Computed values

Q: What does r2SCAN+rVV10 give for HfGaF7 (Pca21)?
A: The heat of formation is -3.58 eV atom⁻¹.

Task: estimate the r2SCAN+rVV10 result for Cr6Se2S7 (Pca21).
Answer: heat of formation -0.97 eV atom⁻¹

Q: What does DFT (r2SCAN) give for Be2WC2 (P63/mmc)?
A: The heat of formation is -0.23 eV atom⁻¹.

Q: What does DFT (r2SCAN) give for GaIn2Hf3 (I4mm)?
A: The heat of formation is -0.33 eV atom⁻¹.

Q: What does DFT (r2SCAN) give for HfGa2O5 (Cmcm)?
A: The heat of formation is -2.64 eV atom⁻¹.

Q: What does r2SCAN+rVV10 give for ZnGe2P2 (I41/amd)?
A: The heat of formation is -0.17 eV atom⁻¹.

Q: What does DFT (r2SCAN) give for OsLiO3 (R-3)?
A: The heat of formation is -1.45 eV atom⁻¹.

Task: estimate the r2SCAN+rVV10 result for Ag4CoS3 (I4/mmm).
Answer: heat of formation 0.01 eV atom⁻¹